First-principles data

AgMgPS2O2 (C2) by HSE06 → average distance from the Mg site to its 2 nearest neighbors 1.944 angstrom